DFT (r2SCAN) predicts that Zn$_8$Al (space group I4/mmm) has an unscreened plasma energy of the conduction electrons of 9.36 eV, an unscreened plasma energy (minimum over polarisation directions) of 6.84 eV, a lowest bulk plasmon energy of 12.63 eV, a plasmonic figure of merit −ε′/ε″ at 633 nm of 0.44, a percentage of solar radiation absorbed by an opaque slab of 18 % and a T$_{lum}$ (film thickness 10 nm) of 9 %.

DFT (r2SCAN) predicts that YCoGe3 (space group I4mm) has an unscreened plasma energy of the conduction electrons of 3.56 eV, a lowest bulk plasmon energy of 16.64 eV, a percentage of solar radiation absorbed by an opaque slab of 42 %, a T$_{lum}$ (film thickness 10 nm) of 16 %, an energy width ΔE of the hyperbolic window of 0.00 eV and an avg. Im ε$_{inter}$ for λ from 800 to 2500 nm of 34.